Simulation summary

According to r2SCAN+rVV10, In(TeO3)Cl (P21/c, #14) has an effective hole mass parallel to b of 2.4 mₑ, a hole effective mass at 3° from the normal to the ab plane of 5.3 mₑ and an effective hole mass along a direction 3° from the a axis of 21 mₑ.